DFT results

clean NiSi(010) (Pnma setting, b the shortest axis), C atom (bonded to O and Co, and to Si of the surface) of intact adsorbed CoCp(CO)2, θ = 0.89 nm⁻²
functional: r²SCAN ΔSCF on r²SCAN+rVV10 geometries
remark: not checked against measurements; the thin slab distorts; the surface is metastable, as it has a lower form; partly dissociated, with a bond stretched by over 18%; a bond of the surface opens
XPS chemical shift of C 1s from C bonded to O and Co in gas-phase cyclopentadienylcobalt dicarbonyl, with the work function of the surface before adsorption added: -2.61 eV
initial-state part of the C 1s shift (relative to C bonded to O and Co in gaseous CoCp(CO)2, after adding the adsorbate-free surface's work function): 0.44 eV
final-state (screening) part of the C 1s shift (relative to C bonded to O and Co in gaseous CoCp(CO)2, after adding the adsorbate-free surface's work function): -3.05 eV

(111) surface of iridium with 25% of its fcc hollows occupied by oxygen in a 2×2 superstructure, C atom (in C2F3O2; bonded to 3 F and C) of reacted CF3COOH (split into C2F3O2 (on Ir) and H (on O)), θ = 0.98 nm⁻²
functional: PBEsol ΔSCF on r²SCAN+rVV10 geometries
remark: not checked against measurements; other products may be lower
C 1s core-electron binding energy shift (ΔCEBE) from C attached to 3 F and another C in an isolated CF3COOH molecule, with the adsorbate-free slab's work function added: -1.57 eV

bare CoSi2(111), ending in a Si-Co-Si trilayer, C atom (bonded to 3 H and C; one of 4 alike) of intact adsorbed Hf(NEtMe)4, coverage 0.91 per nm²
functional: r²SCAN ΔSCF on r²SCAN+rVV10 geometries
remark: not checked against measurements; the hole is probably overscreened in this small cell
core-level C 1s binding-energy shift (relative to C bonded to 3 H and C in gaseous Hf(NEtMe)4, after adding the adsorbate-free surface's work function): 0.60 eV
final-state (screening) part of the C 1s shift (relative to C bonded to 3 H and C in gaseous Hf(NEtMe)4, after adding the adsorbate-free surface's work function): -1.42 eV

AlN(10-10) (clean surface), C atom (in CH3; bonded to 3 H, and to Al of the surface) of reacted AlMe3 (split into C2H6Al (on Al and N) and CH3 (on Al)), θ = 1.08 nm⁻²
functional: r²SCAN ΔSCF on r²SCAN+rVV10 geometries
remark: not checked against measurements; other products may be lower
ΔBE(C 1s) vs. C bonded to 3 H and Al in AlMe3(g): -1.69 eV
ΔBE_initial(C 1s) vs. C bonded to 3 H and Al in AlMe3(g): -0.26 eV
final-state (screening) part of the C 1s shift (relative to C bonded to 3 H and Al in gaseous AlMe3): -1.43 eV

bare a-Al2O3, C atom (in CH3; bonded to 3 H, and to Al of the surface) of reacted AlMe3 (split into C2H6Al (on Al and O) and CH3 (on Al)), θ = 0.90 nm⁻²
functional: r²SCAN ΔSCF on r²SCAN+rVV10 geometries
remark: not checked against measurements; one small patch, and a learned potential made the glass; other products may be lower
ΔBE(C 1s) vs. C bonded to 3 H and Al in AlMe3(g): -0.67 eV
ΔBE_initial(C 1s) vs. C bonded to 3 H and Al in AlMe3(g): 0.38 eV
final-state (screening) part of the C 1s shift (relative to C bonded to 3 H and Al in gaseous AlMe3): -1.05 eV

dehydrated a-SiO2 (strained, exposed Si sites, 1.4 free OH nm⁻²), C atom (in C3H7Cl2Si; bonded to 2 H and 2 C) of reacted Si(nPr)Cl3 (split into C3H7Cl2Si (on O) and Cl (on Si)), θ = 0.69 nm⁻²
functional: PBEsol ΔSCF on r²SCAN+rVV10 geometries
remark: not checked against measurements; one small patch, and a learned potential made the glass; the surface is metastable, as it has a lower form; other products may be lower
core-level C 1s binding-energy shift (relative to C bonded to 2 H and 2 C in gaseous Si(nPr)Cl3): -0.40 eV

clean Ru(0001), C atom (in C2H6ClSi; bonded to 3 H and Si, and to Ru of the surface) of reacted SiMe2Cl2 (split into C2H6ClSi (on Ru) and Cl (on Ru)), θ = 0.99 nm⁻²
functional: RPBE ΔSCF on r²SCAN+rVV10 geometries
remark: not checked against measurements; other products may be lower
core-level C 1s binding-energy shift (relative to C bonded to 3 H and Si in gaseous SiMe2Cl2, after adding the adsorbate-free surface's work function): -1.89 eV

clean Mo(110), C atom (bonded to 2 H and 2 C) of intact adsorbed butanal, θ = 0.89 nm⁻²
functional: RPBE ΔSCF on r²SCAN+rVV10 geometries
remark: not checked against measurements
core-level C 1s binding-energy shift (relative to C bonded to 2 H and 2 C in gaseous butanal, 1.52 and 1.52 Å from its heavy neighbours, after adding the adsorbate-free surface's work function): -1.30 eV

clean Co(0001), C atom (bonded to 3 H and C; one of 2 alike) of intact adsorbed acetylacetone (enol), θ = 1.19 nm⁻²
functional: RPBE ΔSCF on r²SCAN+rVV10 geometries
remark: not checked against measurements
core-level C 1s binding-energy shift (relative to C bonded to 3 H and C in gaseous Hacac, 1.49 Å from its heavy neighbour, after adding the adsorbate-free surface's work function): -1.76 eV

nitrogen-containing SiO2 on the ±(0001) surfaces of 4H-SiC, C atom (bonded to 4 Si at 1.82 to 2.01 Å; 1.8 Å from the defect's centre; 1.2 Å into the 4H-SiC from the interface at the Si face (0001) of 4H-SiC) at a Si dangling bond (backed by three C) (charge +1; 1.1 Å into the 4H-SiC from the interface at the Si face (0001) of 4H-SiC) in a stack
functional: PBEsol ΔSCF on HSE06 geometries
remark: atoms' shifts narrowly missed their lab check; one small model of the interface
defect-induced shift in the C 1s binding energy of the same atom: 0.92 eV
C 1s chemical shift due to initial-state effects, relative to the same atom in the defect-free system: 1.05 eV
C 1s ΔBE, final-state part (with defect minus without, same atom): -0.13 eV

NiAl(110) (clean surface), C atom (bonded to H and 2 O, and to Ni of the surface) of intact adsorbed HCOOH, θ = 1.08 nm⁻²
functional: r²SCAN ΔSCF on r²SCAN+rVV10 geometries
remark: not checked against measurements
E_B(C 1s) + φ(adsorbate-free surface) − E_B(C 1s of gaseous HCOOH, site bonded to H and 2 O): -4.77 eV
initial-state part of the C 1s shift (relative to C bonded to H and 2 O in gaseous HCOOH, after adding the adsorbate-free surface's work function): -0.33 eV
final-state (screening) part of the C 1s shift (relative to C bonded to H and 2 O in gaseous HCOOH, after adding the adsorbate-free surface's work function): -4.44 eV

structurally distorted (100)-oriented cubic TaN with a bare surface, C atom (in C3H10NSi; bonded to 3 H and Si; one of 2 alike) of reacted SiMe3(NHSiMe3) (split into C3H10NSi (on Ta) and C3H9Si (on Ta)), θ = 0.65 nm⁻²
functional: r²SCAN ΔSCF on r²SCAN+rVV10 geometries
remark: not checked against measurements; the thin slab distorts; the surface is metastable, as it has a lower form; the slab is probably too thin, so it may be 0.4 eV off; other products may be lower; the hole is probably overscreened in this small cell; a charge-transfer final state, so the main line may lie higher
core-level C 1s binding-energy shift (relative to C bonded to 3 H and Si in gaseous SiMe3(NHSiMe3), after adding the adsorbate-free surface's work function): -1.06 eV
final-state (screening) part of the C 1s shift (relative to C bonded to 3 H and Si in gaseous SiMe3(NHSiMe3), after adding the adsorbate-free surface's work function): -1.22 eV

β-Si3N4 in P63/m, C on N's site next to C on Si's site, charge +1, on the N site with 3 Si at 1.73 Å, atom: C with 3 N at 1.50 to 1.55 Å and 1 C at 1.68 Å, part of the defect
functional: PBEsol ΔSCF on r²SCAN geometries
remark: such values missed their lab check
C 1s core-level shift with respect to C_Si in the 0 charge state: -0.17 eV

hydroxylated monoclinic HfO2(-111), with 2.3 terminal OH and 2.3 bridging OH per nm², C atom (bonded to O and Co) of intact adsorbed CoCp(CO)2, coverage 0.76 per nm²
functional: r²SCAN ΔSCF on r²SCAN+rVV10 geometries
remark: not checked against measurements; a bond of the surface opens; less sure, as electrons probably drifted into a level that the hole pulls down
core-level C 1s binding-energy shift (relative to C bonded to O and Co in gaseous CoCp(CO)2): -1.25 eV
final-state (screening) part of the C 1s shift (relative to C bonded to O and Co in gaseous CoCp(CO)2): -1.58 eV

TiN(100) (clean surface), C atom (in C8H10O2Ru; bonded to O and Ru; C-O 1.19 Å, C-Ru 1.80 Å) of the adsorbed product of the step Ru(dmbd)(CO)3 → Ru(dmbd)(CO)2* + CO* (dmbd = 2,3-dimethylbutadiene), θ = 0.86 nm⁻²
functional: PBEsol ΔSCF on r²SCAN+rVV10 geometries
remark: not checked against measurements; the product may have lower forms
shift in carbon 1s binding energy, after adding the work function of the surface without adsorbates, from that of carbon bonded to oxygen and ruthenium in Ru(dmbd)(CO)3 vapor: -3.75 eV

RuAl(110) (clean surface), C atom (in C2H6Si; bonded to 3 H and Si; one of 2 alike) of reacted SiMe3Cl (split into C2H6Si (on Ru), CH3 (on Ru) and Cl (on Al and Ru)), θ = 1.00 nm⁻²
functional: PBEsol ΔSCF on r²SCAN+rVV10 geometries
remark: not checked against measurements; other products may be lower
binding-energy shift ΔE_B of the C 1s level from that of C bound to 3 H and Si in gaseous (CH3)3SiCl after addition of the adsorbate-free surface's work function φ: -1.85 eV